Relaxed structures from a DFT study of interstitial H in amorphous In-Sn-Zn oxide (In:Sn:Zn = 3:1:2)

They can include metastable forms and reference structures, such as a clean host or a free molecule. Learned potentials proposed many of the starting structures, and made any amorphous part.

A periodic cell (HIn30O85Sn10Zn20, charge +1), relaxed in r2SCAN:
146
Lattice="12.2868 0 0 0 12.2868 0 0 0 12.2868" pbc="T T T"
In 7.05 7.95 0.137
O 10.401 8.129 0.15
O 0.185 10.539 0.068
O 3.795 3.782 0.216
Zn 7.103 1.474 0.253
O 3.645 9.478 0.302
In 2.202 11.361 0.507
O 4.258 12.19 0.496
O 8.761 0.568 0.579
O 1.891 1.335 0.618
O 10.348 4.848 0.599
Zn 3.818 1.793 0.924
O 7.026 3.279 0.89
O 7.896 6.275 1.015
O 7.661 9.763 0.993
Zn 5.279 10.559 1.047
Zn 9.774 6.82 1.394
Sn 3.536 7.682 1.38
O 1.396 7.77 1.433
O 5.562 7.717 1.6
O 11.03 2.039 1.692
Zn 11.528 10.762 1.778
Zn 4.18 4.512 1.881
Zn 0.825 2.193 1.95
Sn 10.803 3.975 2.342
O 0.57 4.208 2.422
O 4.66 2.542 2.503
O 1.311 11.104 2.485
Zn 1.211 6.024 2.606
O 3.207 6.046 2.59
O 11.654 9.033 2.641
In 9.304 1.075 2.705
O 7.138 1.157 2.74
O 9.96 11.281 2.778
Sn 6.695 3.165 2.9
O 5.858 10.512 2.945
O 5.731 4.965 2.983
O 10.415 5.913 3.028
In 6.907 6.686 3.019
In 8.134 9.937 2.957
O 8.748 3.538 3.064
O 3.28 8.796 3.058
O 8.667 7.942 3.172
Sn 1.296 9.069 3.237
O 1.611 1.817 3.729
In 10.785 7.715 4.047
In 6.129 0.002 4.134
O 0.713 7.247 4.135
Zn 4.819 9.277 4.103
O 11.043 3.587 4.336
In 3.792 2.319 4.413
In 1.681 12.127 4.446
O 4.003 0.251 4.54
O 2.936 4.149 4.517
O 5.544 7.455 4.531
In 4.066 5.902 4.613
O 7.946 11.09 4.626
O 9.682 1.034 4.739
In 0.849 3.627 4.765
In 9.438 4.902 4.763
O 6.061 2.81 4.888
O 1.772 10.03 4.941
O 7.44 5.465 5.004
In 10.163 11.349 5.07
O 11.05 9.347 5.351
O 12.148 11.84 5.746
O 10.137 6.535 5.932
Zn 10.354 2.284 5.983
O 4.977 9.851 6.021
Zn 0.943 6.894 6.072
O 7.989 8.555 6.063
O 0.546 5.075 6.244
O 2.998 6.862 6.25
In 6.702 7.029 6.33
O 6.104 12.254 6.258
O 0.02 2.434 6.391
Sn 6.784 3.991 6.423
O 2.2 0.57 6.493
O 8.95 3.698 6.534
O 5.142 5.372 6.532
In 7.156 10.386 6.473
In 0.607 9.979 6.681
In 3.966 11.725 6.703
In 9.916 8.548 6.897
O 9.447 10.679 6.995
O 2.846 3.598 7.326
In 3.913 8.613 7.345
Sn 0.334 0.705 7.429
O 0.235 8.088 7.492
O 2.602 10.222 7.572
Zn 6.38 1.015 7.811
In 9.607 5.45 7.843
Sn 3.397 5.451 7.833
O 7.467 5.54 7.825
O 10.621 1.081 7.881
O 6.039 2.938 7.916
In 0.677 3.842 7.917
O 5.965 7.953 8.152
Zn 3.448 2.173 8.426
O 4.517 0.521 8.511
O 9.669 7.419 8.54
O 7.212 10.815 8.543
O 0.235 11.247 8.536
In 9.194 11.9 8.596
O 8.116 1.396 8.752
O 10.979 4.17 8.776
O 3.252 7.33 8.799
O 1.111 1.921 8.862
Zn 9.945 2.42 9.102
O 1.643 5.365 9.074
Zn 1.004 7.291 9.152
H 11.641 9.153 9.245
Zn 1.958 10.604 9.396
In 6.204 6.016 9.462
Zn 7.095 2.711 9.644
O 4.388 4.982 9.564
O 4.442 9.953 9.568
Sn 6.399 9.398 9.669
O 11.09 9.37 10.011
O 3.225 2.547 10.351
O 1.558 8.871 10.375
Sn 9.949 7.69 10.497
O 6.764 4.337 10.623
O 9.22 5.807 10.575
O 11.91 6.754 10.625
Zn 11.681 11.28 10.579
O 9.733 11.708 10.553
In 4.651 12.127 10.564
In 3.591 8.309 10.67
O 8.184 8.838 10.704
O 2.417 12.011 10.69
O 5.778 7.679 10.774
Sn 1.426 1.725 10.887
In 11.221 4.681 10.905
O 5.96 1.56 10.994
O 9.65 2.991 10.961
In 2.608 4.785 10.983
O 11.943 0.862 11.119
Zn 5.036 3.348 11.075
O 0.78 3.696 11.298
O 6.282 10.82 11.27
In 8.342 10.986 11.802
O 3.19 6.647 11.911
Zn 10.341 1.454 11.99
In 0.233 8.407 12.037
In 8.323 4.512 12.066

A periodic cell (HIn30O85Sn10Zn20, charge +1), relaxed in HSE06:
146
Lattice="12.2868 0 0 0 12.2868 0 0 0 12.2868" pbc="T T T"
In 7.042 7.961 0.137
O 10.428 8.119 0.142
O 0.192 10.529 0.068
Zn 7.124 1.507 0.189
O 3.808 3.796 0.191
O 3.638 9.464 0.311
In 2.183 11.378 0.498
O 4.234 12.189 0.478
O 8.748 0.561 0.567
O 1.875 1.351 0.612
O 10.344 4.833 0.613
Zn 3.812 1.81 0.893
O 7.086 3.272 0.903
O 7.897 6.298 1.002
O 7.689 9.753 0.989
Zn 5.228 10.563 1.069
Zn 9.777 6.817 1.387
Sn 3.529 7.679 1.382
O 1.397 7.773 1.432
O 5.554 7.71 1.592
O 10.999 2.05 1.713
Zn 4.227 4.53 1.849
Zn 11.538 10.742 1.788
Zn 0.815 2.205 1.96
Sn 10.786 3.982 2.363
O 0.549 4.207 2.435
O 4.685 2.545 2.475
O 1.324 11.101 2.482
Zn 1.22 6.022 2.612
O 3.221 6.041 2.589
In 9.306 1.04 2.701
O 11.67 9.034 2.671
O 7.168 1.17 2.801
O 9.953 11.264 2.777
Sn 6.721 3.167 2.902
O 5.853 10.517 2.946
O 5.769 4.962 2.959
O 10.425 5.931 3.032
In 6.9 6.696 3.013
In 8.136 9.933 2.951
O 8.748 3.591 3.087
O 3.275 8.789 3.056
O 8.647 7.944 3.19
Sn 1.305 9.07 3.238
O 1.609 1.812 3.736
O 0.725 7.256 4.136
In 10.799 7.717 4.058
Zn 4.818 9.265 4.105
In 6.134 12.278 4.142
O 11.042 3.611 4.348
In 3.813 2.326 4.367
O 4.014 0.275 4.548
O 2.943 4.136 4.526
O 5.53 7.432 4.53
In 1.674 12.131 4.455
In 4.061 5.886 4.623
O 7.94 11.068 4.625
O 9.713 1.016 4.72
In 0.85 3.612 4.775
In 9.43 4.926 4.762
O 6.062 2.847 4.877
O 1.755 10.043 4.932
O 7.436 5.481 5.022
In 10.157 11.338 5.083
O 11.023 9.337 5.37
O 12.142 11.827 5.751
O 10.131 6.541 5.934
Zn 10.353 2.297 5.951
O 4.969 9.841 6.026
Zn 0.959 6.882 6.072
O 7.956 8.551 6.094
O 0.562 5.06 6.24
O 3.017 6.843 6.266
In 6.68 7.026 6.336
O 6.099 12.243 6.259
O 0.018 2.427 6.398
Sn 6.793 4.009 6.411
O 2.187 0.539 6.502
O 8.947 3.718 6.522
O 5.144 5.368 6.544
In 7.143 10.385 6.476
In 0.62 9.979 6.684
In 3.963 11.718 6.702
In 9.874 8.55 6.895
O 9.427 10.681 6.997
O 2.837 3.604 7.347
Sn 0.319 0.696 7.425
In 3.913 8.601 7.354
O 0.288 8.094 7.483
O 2.622 10.211 7.569
Zn 6.363 1.029 7.804
Sn 3.403 5.441 7.846
In 9.608 5.458 7.832
O 7.473 5.555 7.832
O 10.621 1.064 7.89
O 6.081 2.951 7.897
In 0.675 3.846 7.916
O 5.958 7.952 8.16
Zn 3.362 2.13 8.431
O 4.501 0.516 8.507
O 9.716 7.415 8.54
O 7.209 10.785 8.538
O 0.25 11.244 8.524
In 9.177 11.9 8.592
O 8.11 1.384 8.756
O 10.977 4.184 8.769
O 3.281 7.315 8.806
O 1.097 1.913 8.857
Zn 9.961 2.417 9.1
O 1.653 5.362 9.076
Zn 1.008 7.29 9.154
H 11.639 9.153 9.236
Zn 1.964 10.599 9.395
In 6.2 6.021 9.457
Zn 7.108 2.732 9.625
O 4.397 4.976 9.57
O 4.447 9.947 9.598
Sn 6.397 9.391 9.675
O 11.104 9.357 10.012
O 3.181 2.555 10.353
O 1.574 8.862 10.382
Sn 9.96 7.695 10.499
O 9.714 11.666 10.535
O 6.781 4.355 10.619
O 9.25 5.817 10.594
O 11.918 6.756 10.63
Zn 11.664 11.278 10.589
In 4.647 12.119 10.56
In 3.596 8.298 10.676
O 8.179 8.815 10.699
O 2.409 12.02 10.691
O 5.785 7.678 10.773
Sn 1.402 1.73 10.888
In 11.211 4.696 10.905
O 5.935 1.577 10.971
O 9.65 3.002 10.954
Zn 5.016 3.37 11.012
In 2.59 4.784 10.986
O 11.931 0.864 11.129
O 0.762 3.702 11.285
O 6.291 10.824 11.26
In 8.332 10.983 11.8
O 3.184 6.645 11.917
Zn 10.34 1.487 12.01
In 0.248 8.403 12.029
In 8.326 4.535 12.066

A periodic cell (HIn30O85Sn10Zn20, charge +1), relaxed in r2SCAN:
146
Lattice="12.2868 0 0 0 12.2868 0 0 0 12.2868" pbc="T T T"
In 7.052 7.988 0.11
O 10.379 8.108 0.14
O 0.187 10.477 0.062
O 3.718 3.78 0.19
Zn 7.111 1.478 0.342
O 3.651 9.461 0.27
In 2.195 11.32 0.525
O 4.232 12.194 0.516
O 8.777 0.564 0.6
O 1.857 1.312 0.633
O 10.343 4.845 0.61
Zn 3.756 1.787 0.946
O 7.033 3.309 0.907
O 7.878 6.286 0.951
O 7.588 9.824 0.975
Zn 5.304 10.581 1.011
Zn 9.742 6.824 1.406
O 1.403 7.724 1.385
Sn 3.539 7.688 1.365
O 5.563 7.72 1.576
O 11.011 2.045 1.724
Zn 11.502 10.724 1.766
Zn 4.185 4.512 1.851
Zn 0.784 2.167 1.964
Sn 10.768 3.976 2.377
O 0.541 4.2 2.436
O 4.647 2.571 2.48
O 1.279 11.085 2.478
Zn 1.211 6.005 2.59
O 3.21 6.042 2.574
O 11.644 8.974 2.586
In 9.299 1.056 2.729
O 7.12 1.158 2.729
O 9.952 11.261 2.783
Sn 6.696 3.175 2.915
O 5.842 10.523 2.931
O 5.731 4.975 2.971
In 6.892 6.695 2.993
O 3.252 8.787 3.036
In 8.102 9.938 2.952
O 8.742 3.523 3.107
O 10.358 5.897 3.055
O 8.657 7.935 3.064
Sn 1.269 9.048 3.223
O 1.601 1.816 3.734
In 10.754 7.705 4.027
O 0.7 7.223 4.12
Zn 4.787 9.294 4.072
In 6.133 12.273 4.157
In 3.787 2.327 4.394
O 11.034 3.592 4.383
In 1.666 12.116 4.441
O 3.997 0.272 4.53
O 5.537 7.459 4.534
O 2.937 4.16 4.553
In 4.046 5.931 4.61
O 7.935 11.066 4.641
O 9.658 1.027 4.765
In 0.847 3.62 4.783
In 9.425 4.882 4.836
O 6.046 2.803 4.887
O 1.742 10.017 4.914
O 7.422 5.438 5.031
In 10.127 11.328 5.091
O 11.055 9.337 5.299
O 12.118 11.835 5.749
O 8.085 8.532 5.841
O 4.904 9.902 5.93
Zn 10.361 2.265 6.01
O 10.146 6.484 5.993
Zn 0.924 6.899 6.061
O 0.663 5.063 6.283
O 2.979 6.911 6.314
In 6.769 7.051 6.308
O 6.122 12.218 6.257
O 0.037 2.436 6.408
Sn 6.731 3.969 6.449
O 2.175 0.489 6.484
O 5.106 5.332 6.497
In 7.123 10.275 6.503
O 8.885 3.709 6.628
In 0.601 9.981 6.66
In 3.969 11.729 6.701
In 9.943 8.508 6.858
O 9.457 10.619 7.026
Sn 0.349 0.697 7.438
O 2.845 3.526 7.407
In 4.029 8.632 7.375
O 0.128 8.091 7.453
O 2.583 10.122 7.561
Sn 3.393 5.404 7.77
Zn 6.472 0.865 7.877
O 10.629 1.083 7.854
O 5.963 2.854 7.922
O 7.322 5.592 7.886
O 6.235 8.457 7.866
In 0.696 3.831 7.961
In 9.492 5.453 7.982
O 4.58 0.469 8.501
Zn 3.854 2.334 8.504
O 9.613 7.464 8.549
O 7.218 11.011 8.542
O 0.228 11.224 8.538
In 9.226 11.917 8.579
O 8.172 1.462 8.748
O 10.991 4.192 8.779
O 4.08 7.063 8.785
O 1.01 1.927 8.91
O 1.697 5.538 9.013
Zn 9.962 2.438 9.083
Zn 0.755 7.271 9.117
H 11.57 9.233 9.209
Zn 1.955 10.523 9.374
In 5.963 5.951 9.501
O 4.429 9.877 9.473
O 4.272 4.623 9.602
Sn 6.428 9.516 9.631
Zn 7.083 2.702 9.657
O 11.146 9.335 10.073
O 1.616 8.702 10.264
O 3.399 2.076 10.45
O 9.235 5.777 10.508
Sn 9.903 7.7 10.502
O 9.742 11.724 10.547
In 4.555 0.007 10.598
O 6.741 4.345 10.623
O 11.87 6.713 10.642
In 3.657 8.294 10.63
Zn 11.685 11.281 10.605
O 5.863 7.715 10.694
O 8.201 8.938 10.699
O 2.342 11.869 10.718
Sn 1.451 1.65 10.873
In 11.224 4.64 10.923
O 6.052 1.573 11.035
O 9.68 2.994 10.967
In 2.597 4.87 10.982
O 11.953 0.841 11.184
Zn 5.041 3.298 11.156
O 0.86 3.691 11.174
O 6.225 10.883 11.231
In 8.305 11.033 11.774
O 3.301 6.646 11.88
Zn 10.335 1.444 11.996
In 8.317 4.522 12.039
In 0.228 8.374 12.002

A periodic cell (HIn30O85Sn10Zn20, charge +1), relaxed in HSE06:
146
Lattice="12.2868 0 0 0 12.2868 0 0 0 12.2868" pbc="T T T"
In 7.039 7.994 0.107
O 10.4 8.102 0.135
O 0.196 10.467 0.062
O 3.723 3.791 0.181
Zn 7.144 1.513 0.282
O 3.65 9.45 0.281
In 2.182 11.332 0.517
O 4.217 12.192 0.503
O 8.768 0.55 0.583
O 1.843 1.325 0.625
O 10.341 4.831 0.621
Zn 3.748 1.798 0.927
O 7.087 3.306 0.918
O 7.878 6.309 0.937
O 7.568 9.831 0.965
Zn 5.271 10.579 1.03
Zn 9.739 6.827 1.405
O 1.405 7.729 1.387
Sn 3.531 7.685 1.372
O 5.552 7.71 1.567
O 10.981 2.055 1.741
Zn 4.213 4.521 1.841
Zn 11.512 10.702 1.772
Zn 0.774 2.176 1.969
Sn 10.752 3.984 2.394
O 0.521 4.2 2.449
O 4.669 2.571 2.461
O 1.295 11.079 2.474
Zn 1.218 6.004 2.598
O 3.221 6.04 2.581
O 11.66 8.973 2.614
In 9.303 1.019 2.719
O 7.151 1.172 2.782
O 9.942 11.241 2.771
Sn 6.72 3.178 2.917
O 5.766 4.97 2.948
In 8.098 9.937 2.937
O 5.836 10.525 2.943
In 6.878 6.706 2.985
O 3.248 8.781 3.038
O 8.74 3.578 3.128
O 10.367 5.916 3.059
O 8.63 7.941 3.074
Sn 1.278 9.05 3.226
O 1.599 1.808 3.737
In 10.773 7.703 4.037
O 0.713 7.232 4.124
Zn 4.783 9.283 4.085
In 6.138 12.266 4.159
In 3.808 2.331 4.359
O 11.03 3.613 4.392
O 4.009 0.292 4.541
O 5.524 7.437 4.534
In 1.657 12.12 4.451
O 2.944 4.145 4.555
In 4.039 5.918 4.628
O 7.936 11.047 4.634
O 9.694 1.006 4.738
In 0.846 3.605 4.788
In 9.413 4.899 4.835
O 6.048 2.837 4.879
O 1.724 10.03 4.907
O 7.415 5.45 5.052
In 10.124 11.315 5.097
O 11.029 9.324 5.312
O 12.115 11.821 5.756
O 8.056 8.531 5.88
Zn 10.364 2.265 5.984
O 10.132 6.49 5.993
O 4.905 9.891 5.95
Zn 0.941 6.884 6.065
O 6.12 12.209 6.249
O 0.668 5.045 6.277
O 2.995 6.892 6.328
In 6.748 7.047 6.314
O 0.041 2.424 6.409
Sn 6.735 3.985 6.44
O 2.165 0.461 6.489
O 5.106 5.329 6.513
In 7.113 10.278 6.495
O 8.877 3.723 6.617
In 0.614 9.982 6.665
In 3.968 11.722 6.698
In 9.91 8.513 6.86
O 9.456 10.625 7.023
Sn 0.341 0.689 7.436
O 2.842 3.539 7.428
O 0.17 8.096 7.446
In 4.03 8.628 7.403
O 2.597 10.118 7.556
Sn 3.397 5.402 7.786
Zn 6.463 0.883 7.854
O 10.627 1.073 7.853
O 5.979 2.865 7.902
O 7.331 5.6 7.893
O 6.213 8.418 7.888
In 0.694 3.829 7.955
In 9.5 5.461 7.96
O 4.576 0.464 8.498
Zn 3.825 2.316 8.504
O 7.223 10.969 8.524
O 0.241 11.223 8.529
O 9.668 7.455 8.552
In 9.211 11.918 8.57
O 8.165 1.452 8.749
O 10.987 4.205 8.772
O 4.068 7.055 8.797
O 0.993 1.925 8.907
O 1.702 5.53 9.013
Zn 9.971 2.436 9.079
Zn 0.762 7.272 9.122
H 11.567 9.234 9.21
Zn 1.961 10.518 9.373
In 5.968 5.963 9.493
O 4.428 9.847 9.478
Zn 7.079 2.722 9.633
O 4.278 4.638 9.616
Sn 6.421 9.505 9.626
O 11.156 9.323 10.077
O 1.628 8.698 10.277
O 3.375 2.072 10.449
O 9.256 5.792 10.528
Sn 9.913 7.702 10.507
O 9.722 11.686 10.525
In 4.549 0.024 10.598
O 6.756 4.365 10.618
In 3.66 8.285 10.646
Zn 11.668 11.278 10.616
O 11.88 6.712 10.652
O 5.863 7.711 10.695
O 8.194 8.917 10.697
O 2.342 11.873 10.72
Sn 1.436 1.655 10.868
In 11.218 4.651 10.921
O 6.033 1.598 11.017
O 9.688 3.005 10.961
In 2.592 4.874 10.982
Zn 5.038 3.327 11.133
O 11.948 0.842 11.191
O 0.858 3.698 11.162
O 6.228 10.893 11.194
In 8.288 11.025 11.757
O 3.284 6.647 11.89
Zn 10.339 1.472 12.012
In 8.322 4.547 12.037
In 0.241 8.37 11.997

A periodic cell (HIn30O85Sn10Zn20, charge +1), relaxed in r2SCAN:
146
Lattice="12.2868 0 0 0 12.2868 0 0 0 12.2868" pbc="T T T"
In 7.07 7.998 0.109
O 10.418 8.089 0.137
O 0.177 10.491 0.071
O 3.737 3.783 0.154
Zn 7.136 1.484 0.251
O 3.63 9.474 0.277
In 2.186 11.325 0.52
O 4.211 12.21 0.479
O 8.783 0.569 0.609
O 1.844 1.317 0.636
O 10.348 4.846 0.604
Zn 3.763 1.804 0.907
O 7.064 3.283 0.897
O 7.893 6.292 0.957
O 7.867 9.7 0.994
Zn 5.272 10.607 0.981
Zn 9.753 6.845 1.425
O 1.41 7.732 1.39
Sn 3.548 7.695 1.359
O 5.577 7.738 1.572
O 11.018 2.043 1.719
Zn 4.218 4.517 1.81
Zn 11.508 10.726 1.785
Zn 0.793 2.175 1.974
Sn 10.78 3.978 2.366
O 0.555 4.2 2.425
O 4.655 2.573 2.453
O 1.295 11.084 2.482
Zn 1.225 6.004 2.587
O 3.228 6.035 2.554
O 11.654 8.982 2.612
In 9.305 1.067 2.743
O 7.139 1.157 2.756
O 9.981 11.283 2.819
Sn 6.707 3.164 2.897
O 5.893 10.52 2.858
O 5.746 4.972 2.953
O 10.406 5.899 3.048
In 6.911 6.689 2.988
O 3.27 8.785 3.035
In 8.15 9.916 2.982
O 8.751 3.541 3.103
O 8.683 7.903 3.125
Sn 1.287 9.051 3.226
O 1.613 1.817 3.738
Zn 4.84 9.29 4.012
O 0.73 7.227 4.12
In 10.784 7.7 4.056
In 6.149 12.253 4.149
In 3.81 2.33 4.37
O 11.045 3.582 4.369
In 1.68 12.12 4.436
O 4.013 0.268 4.513
O 2.944 4.158 4.546
O 5.551 7.456 4.524
In 4.068 5.915 4.59
O 7.934 11.055 4.652
O 9.642 1.041 4.79
In 0.856 3.62 4.78
In 9.45 4.9 4.82
O 6.048 2.823 4.871
O 1.766 10.023 4.92
O 7.441 5.453 5.03
In 10.134 11.348 5.111
O 11.069 9.357 5.323
O 12.138 11.847 5.742
O 8.083 8.552 5.873
O 4.915 9.897 5.872
Zn 10.368 2.285 6.012
O 10.158 6.517 5.967
Zn 0.944 6.89 6.06
O 0.601 5.068 6.261
O 2.99 6.878 6.294
In 6.773 7.067 6.313
O 6.127 12.216 6.26
O 0.042 2.439 6.416
Sn 6.758 3.989 6.423
O 2.2 0.502 6.493
O 5.128 5.351 6.496
In 7.126 10.294 6.537
O 8.923 3.742 6.619
In 0.62 9.979 6.657
In 3.983 11.702 6.668
In 9.942 8.529 6.865
O 9.44 10.641 7.041
In 4.022 8.592 7.275
Sn 0.354 0.695 7.431
O 2.826 3.545 7.37
O 0.176 8.088 7.448
O 2.629 10.105 7.567
Zn 6.421 0.947 7.843
Sn 3.436 5.389 7.788
O 10.655 1.083 7.886
O 6.027 2.904 7.897
In 0.688 3.856 7.947
O 7.345 5.639 7.889
O 6.202 8.517 7.867
In 9.511 5.457 7.974
Zn 3.469 2.126 8.448
O 4.53 0.473 8.467
O 9.687 7.455 8.544
O 0.252 11.216 8.515
O 7.202 11.042 8.588
In 9.207 11.938 8.597
O 8.178 1.48 8.726
O 11.003 4.186 8.784
O 4.076 7.109 8.77
O 1.152 1.913 8.869
O 1.715 5.537 9.001
Zn 9.958 2.44 9.094
Zn 0.776 7.271 9.114
H 11.595 9.232 9.216
Zn 1.97 10.526 9.367
In 5.991 5.967 9.512
Zn 7.091 2.732 9.624
O 4.282 4.676 9.613
O 4.452 10.009 9.608
Sn 6.435 9.537 9.662
O 11.166 9.339 10.076
O 1.622 8.713 10.262
O 3.384 2.064 10.447
O 9.242 5.781 10.504
Sn 9.925 7.696 10.504
O 6.742 4.348 10.625
O 11.897 6.706 10.636
In 3.664 8.322 10.618
Zn 11.693 11.285 10.604
O 9.754 11.724 10.553
In 4.556 12.239 10.567
O 5.861 7.733 10.695
O 8.219 8.916 10.667
O 2.308 11.879 10.713
Sn 1.443 1.654 10.889
In 11.225 4.645 10.925
O 6.046 1.548 10.974
O 9.677 2.999 10.972
Zn 4.996 3.264 11.04
In 2.593 4.894 10.985
O 11.93 0.875 11.119
O 0.863 3.696 11.154
O 6.282 10.835 11.364
In 8.371 11.006 11.82
O 3.302 6.669 11.871
Zn 10.336 1.453 12.004
In 8.319 4.529 12.04
In 0.246 8.38 12

A periodic cell (HIn30O85Sn10Zn20, charge +1), relaxed in HSE06:
146
Lattice="12.2868 0 0 0 12.2868 0 0 0 12.2868" pbc="T T T"
O 3.741 3.793 0.137
In 7.065 8.009 0.102
O 10.444 8.074 0.129
O 0.18 10.48 0.078
Zn 7.161 1.505 0.19
O 3.615 9.465 0.288
In 2.171 11.331 0.513
O 4.188 12.209 0.452
O 8.777 0.558 0.597
O 1.826 1.328 0.631
O 10.348 4.828 0.612
Zn 3.751 1.813 0.881
O 7.123 3.269 0.906
O 7.892 6.311 0.941
O 7.929 9.669 0.99
Zn 5.244 10.609 0.97
Zn 9.745 6.855 1.429
O 1.411 7.735 1.391
Sn 3.54 7.692 1.359
O 5.569 7.739 1.557
O 10.988 2.054 1.743
Zn 4.246 4.523 1.792
Zn 11.518 10.706 1.801
Zn 0.781 2.185 1.982
O 4.677 2.572 2.428
Sn 10.763 3.989 2.384
O 0.536 4.199 2.442
O 1.31 11.079 2.481
Zn 1.233 6.004 2.592
O 3.241 6.032 2.551
O 11.669 8.98 2.646
In 9.308 1.032 2.739
O 7.169 1.17 2.818
O 5.897 10.522 2.845
O 9.975 11.268 2.822
Sn 6.732 3.166 2.896
O 5.783 4.968 2.925
O 10.418 5.918 3.049
In 6.899 6.7 2.976
O 3.265 8.775 3.034
In 8.152 9.908 2.975
O 8.747 3.6 3.124
O 8.661 7.899 3.148
Sn 1.297 9.05 3.228
O 1.614 1.81 3.742
Zn 4.842 9.281 4.005
O 0.743 7.235 4.123
In 10.803 7.697 4.072
In 6.157 12.235 4.151
In 3.833 2.333 4.332
O 11.039 3.604 4.38
In 1.673 12.123 4.444
O 4.028 0.286 4.518
O 2.954 4.141 4.545
O 5.538 7.433 4.521
In 4.065 5.898 4.599
O 7.927 11.029 4.649
O 9.67 1.024 4.772
In 0.857 3.606 4.782
In 9.439 4.925 4.819
O 6.047 2.864 4.859
O 1.75 10.034 4.913
O 7.434 5.469 5.054
In 10.128 11.337 5.12
O 11.044 9.348 5.344
O 12.134 11.837 5.74
O 8.048 8.549 5.918
O 4.907 9.893 5.869
Zn 10.37 2.295 5.985
O 10.153 6.53 5.959
Zn 0.959 6.876 6.061
O 0.614 5.051 6.249
O 3.008 6.859 6.297
In 6.745 7.067 6.324
O 6.125 12.206 6.258
O 0.045 2.43 6.417
Sn 6.764 4.009 6.411
O 2.19 0.477 6.496
O 5.129 5.353 6.512
In 7.11 10.295 6.546
O 8.92 3.768 6.614
In 0.629 9.979 6.659
In 3.982 11.695 6.662
In 9.904 8.534 6.866
O 9.426 10.646 7.041
In 4.012 8.58 7.263
Sn 0.34 0.685 7.423
O 2.82 3.561 7.395
O 0.231 8.093 7.44
O 2.653 10.102 7.566
Zn 6.407 0.966 7.828
Sn 3.441 5.391 7.803
O 10.655 1.07 7.888
O 6.067 2.921 7.878
In 0.687 3.858 7.939
O 7.349 5.668 7.903
O 6.163 8.526 7.878
In 9.515 5.466 7.965
Zn 3.385 2.084 8.444
O 4.514 0.473 8.456
O 9.753 7.446 8.543
O 0.263 11.21 8.493
O 7.202 11.016 8.591
In 9.192 11.938 8.595
O 8.177 1.469 8.732
O 11.004 4.196 8.778
O 4.061 7.118 8.771
O 1.145 1.902 8.861
O 1.722 5.532 9
Zn 9.972 2.434 9.093
Zn 0.784 7.274 9.12
H 11.59 9.239 9.217
Zn 1.966 10.52 9.365
In 5.997 5.972 9.518
Zn 7.098 2.748 9.609
O 4.288 4.7 9.621
Sn 6.426 9.536 9.671
O 4.456 10.033 9.668
O 11.181 9.326 10.084
O 1.634 8.713 10.276
O 3.355 2.055 10.449
O 9.262 5.789 10.511
Sn 9.937 7.695 10.506
O 9.739 11.68 10.535
O 6.753 4.359 10.627
O 11.907 6.703 10.643
In 3.666 8.322 10.625
Zn 11.677 11.284 10.628
In 4.531 12.242 10.556
O 5.856 7.733 10.692
O 8.213 8.882 10.655
O 2.28 11.886 10.716
Sn 1.423 1.657 10.889
In 11.221 4.655 10.924
O 6.023 1.554 10.951
O 9.681 3.01 10.966
Zn 4.98 3.27 11.004
In 2.588 4.901 10.982
O 11.916 0.882 11.124
O 0.862 3.701 11.14
O 6.306 10.815 11.384
In 8.377 10.991 11.823
O 3.287 6.675 11.873
Zn 10.338 1.489 12.031
In 8.327 4.548 12.04
In 0.258 8.374 11.996
